Calculated properties

Compound & Space group & System & Theory & Result \\
\hline
AuCu$_3$Sn$_4$ & No. 164 & +1% [11$\bar{2}$0] uniaxial strain, lateral dimensions fixed & DFT (r2SCAN) & average nearest-neighbor distance ⟨d$_{NN}$⟩ 2.625 angstrom; minimum first-shell coordination distance d$_{min}$ of Sn 2.713 angstrom; maximum first-shell Sn–neighbour separation r$_{max}$ 2.845 angstrom \\
CaMg & No. 62 & - & DFT (r2SCAN) & formation energy per atom 0.0 eV/atom \\